monoclinic CuAgZnSiTe₄ [C2, no. 5] by HSE (remark: doubtful: it includes the strain energy of another functional's geometry) → energy relative to the composition-weighted average of Cu₂ZnSiTe₄ and Ag₂ZnSiTe₄ in their I4̄2m forms 4.138 meV atom⁻¹
monoclinic Cu₃AgZn₂Si₂Te₈ [C2, no. 5] by B3PW91 (remark: doubtful: it includes the strain energy of another functional's geometry) → energy relative to the composition-weighted average of Cu₂ZnSiTe₄ and Ag₂ZnSiTe₄ in their I4̄2m forms 4.792 meV atom⁻¹